Simulation summary

Formula & System & Method & Zr-Ge distance at the transition state (a bond that the reaction forms) [Å] & Cl-Ge distance at the transition state (a bond that the reaction forms) [Å] & Zr-Cl distance at the transition state (a bond that the reaction breaks) [Å] & Lower bound on the transition state's imaginary frequency [cm-1] \\
\hline
bare Ge(100), with buckled dimers (p(2×2)) & reaction ZrCl4 → ZrCl3* + Cl* (dissociative adsorption), 1.28 nm² cell & r2SCAN+rVV10 & 2.68 & 2.23 & 3.73 & 35 \\